DFT results

At the HISS level, a V2Nb4C3(10-10) slab [P31m] (18.2 Å film) shows a calculated band gap of 0.00 eV.